{"formula": "monoclinic AsPN₂Br₄", "sg": "Cm", "xc": "PBE+D3(BJ)", "hole effective mass (harmonic mean over directions) [m_e]": 1.885}
{"formula": "rhombohedral AlGaO₃", "sg": "R32", "case": "+1.5% [112̄0]/[11̄00] shear strain", "xc": "PBEsol", "remark": "doubtful", "hole effective mass (harmonic mean over directions) [m_e]": 1.711}